Simulation summary

Ba3HfTiO7 [I4mm]
functional: r2SCAN
mass density: 6.906 g/cm³
mean NN distance: 2.203 angstrom
unit-cell parameter a: 4.096 angstrom
lattice constant c: 21.50 angstrom
average distance from the Ba site to the atoms in its nearest-neighbour shell: 2.862 angstrom